Calculated properties

hexagonal 4H-SiC(0001) with one OH per top-layer Si, ordered monolayer of the aminosilane C16H37NSi (O-H* + R-SiMe2(NMe2) → O-SiMe2R* + HNMe2, R = dodecyl), 2.44 molecules per nm², 1 per cell by rev-vdW-DF2 (remark: on the hexagonally stacked one of this polytype's two terraces) → number of gauche defects in the chains 0 per cell, avg. no. of bonds to substrate 1 per molecule, distance from the adsorbed molecule's Si to the surface O it is bonded to 1.68 Å
bare rutile TiO2(110), ordered monolayer of the amine C4H11N (R-NH2 → RNH2*, R = butyl), 5.23 molecules per nm², 2 per cell by rev-vdW-DF2 (remark: sensitive to the slab's thickness; not every molecule is bonded to the surface) → number of gauche defects in the chains 0 per cell, avg. no. of bonds to substrate 0.5 per molecule, distance from the adsorbed molecule's N to the surface Ti it is bonded to 2.25 Å
bare Rh(111), ordered monolayer of the phosphonic acid C4H11O3P (R-PO(OH)2 → RPO3* + H2, R = butyl), 4.02 molecules per nm², 1 per cell by rev-vdW-DF2 → number of gauche defects in the chains 0 per cell, avg. no. of bonds to substrate 3 per molecule, average adsorbate–substrate bond length d(O–Rh) 2.03 Å
pristine Ru(0001), ordered monolayer of the phosphonic acid C18H39O3P (R-PO(OH)2 → RPO3* + H2, R = octadecyl), 4.54 molecules per nm², 2 per cell by rev-vdW-DF2 → number of gauche defects in the chains 0 per cell, avg. no. of bonds to substrate 3 per molecule, average adsorbate–substrate bond length d(O–Ru) 2.04 Å
bare rutile SnO2(110), ordered monolayer of the sulfonic acid C18H38O3S (R-SO3H → RSO3* + H*, R = octadecyl, H* on a surface anion), 3.11 molecules per nm², 2 per cell by rev-vdW-DF2 (remark: sensitive to the slab's thickness) → number of gauche defects in the chains 0 per cell, avg. no. of bonds to substrate 1.5 per molecule, average adsorbate–substrate bond length d(O–Sn) 2.15 Å
bare Al(111), ordered monolayer of the sulfonic acid C4H10O3S (R-SO3H → RSO3* + ½ H2, R = butyl), 3.63 molecules per nm², 1 per cell by rev-vdW-DF2 → number of gauche defects in the chains 0 per cell, avg. no. of bonds to substrate 2 per molecule, average adsorbate–substrate bond length d(O–Al) 1.94 Å
bare La2O3(0001) in its hexagonal polymorph, ordered monolayer of the alcohol C8H18O (R-OH → RO* + H*, R = octyl, H* on a surface anion), 3.74 molecules per nm², 2 per cell by rev-vdW-DF2 (remark: includes a rearrangement of the surface) → number of gauche defects in the chains 0 per cell, avg. no. of bonds to substrate 3 per molecule, average adsorbate–substrate bond length d(O–La) 2.67 Å
bare TiC(100), ordered monolayer of the thiol C12H26S (R-SH → RS* + ½ H2, R = dodecyl), 5.36 molecules per nm², 1 per cell by rev-vdW-DF2 → number of gauche defects in the chains 0 per cell, avg. no. of bonds to substrate 3 per molecule, distance from the adsorbed molecule's S to the surface C it is bonded to 1.83 Å, average adsorbate–substrate bond length d(S–Ti) 2.54 Å
pristine Ir(111), ordered monolayer of the phosphonic acid C6H6F9O3P (R-PO(OH)2 → RPO3H* + ½ H2, R = 1H,1H,2H,2H-perfluorohexyl), 2.62 molecules per nm², 1 per cell by rev-vdW-DF2 → number of gauche defects in the chains 0 per cell, avg. no. of bonds to substrate 2 per molecule, average adsorbate–substrate bond length d(O–Ir) 2.12 Å
pristine Ag(111), ordered monolayer of the phosphonic acid C18H39O3P (R-PO(OH)2 → RPO3* + H2, R = octadecyl), 3.97 molecules per nm², 2 per cell by rev-vdW-DF2 → number of gauche defects in the chains 0 per cell, avg. no. of bonds to substrate 6 per molecule, average adsorbate–substrate bond length d(O–Ag) 2.36 Å
β-Si3N4(0001) with 6.0 OH and 6.0 NH per nm², ordered monolayer of the silanetriol C12H25F3O3Si (O-H* + R-Si(OH)3 → O-Si(OH)2R* + H2O, R = 12,12,12-trifluorododecyl), 4 molecules per nm², 2 per cell by rev-vdW-DF2 (remark: the silanes aren't cross-linked) → number of gauche defects in the chains 0 per cell, avg. no. of bonds to substrate 1 per molecule, average adsorbate–substrate bond length d(Si–O) 1.65 Å
hydroxylated monoclinic ZrO2(-111), with 4.5 bridging OH per nm², ordered monolayer of the silanetriol C10H7F17O3Si (O-H* + R-Si(OH)3 → O-Si(OH)2R* + H2O, R = 1H,1H,2H,2H-perfluorodecyl), 2.25 molecules per nm², 1 per cell by rev-vdW-DF2 (remark: the silanes aren't cross-linked; protons moved, so the layer isn't quite the equation's product; includes a rearrangement of the surface) → number of gauche defects in the chains 0 per cell, avg. no. of bonds to substrate 2 per molecule, distance from the adsorbed molecule's Si to the surface O it is bonded to 1.64 Å, distance from the adsorbed molecule's O to the surface Zr it is bonded to 2.20 Å
pristine Ni(111), ordered monolayer of the amine C12H27N (R-NH2 → RNH2*, R = dodecyl), 5.5 molecules per nm², 2 per cell by rev-vdW-DF2 → number of gauche defects in the chains 0 per cell, avg. no. of bonds to substrate 1 per molecule, average adsorbate–substrate bond length d(N–Ni) 2.05 Å
unpassivated θ-TaN(0001), Ta-terminated, ordered monolayer of the phosphonic acid C4H11O3P (R-PO(OH)2 → RPO3H* + ½ H2, R = butyl), 3.36 molecules per nm², 1 per cell by rev-vdW-DF2 (remark: a packing that reacted further is lower, so the layer may not last) → number of gauche defects in the chains 0 per cell, avg. no. of bonds to substrate 3 per molecule, average adsorbate–substrate bond length d(O–Ta) 2.24 Å
bare WC(0001), ending in W, ordered monolayer of the phosphonic acid C10H6F17O3P (R-PO(OH)2 → RPO3H* + ½ H2, R = 1H,1H,2H,2H-perfluorodecyl), 2.28 molecules per nm², 1 per cell by rev-vdW-DF2 → number of gauche defects in the chains 1 per cell, avg. no. of bonds to substrate 3 per molecule, average adsorbate–substrate bond length d(O–W) 2.26 Å
bare CoSi2(111), ending in a Si-Co-Si trilayer, ordered monolayer of the carboxylic acid C13H26O2 (R-COOH → RCOO* + ½ H2, R = dodecyl), 4.1 molecules per nm², 2 per cell by rev-vdW-DF2 → number of gauche defects in the chains 0 per cell, avg. no. of bonds to substrate 2 per molecule, average adsorbate–substrate bond length d(O–Si) 1.84 Å, distance from the adsorbed molecule's O to the surface Co it is bonded to 1.98 Å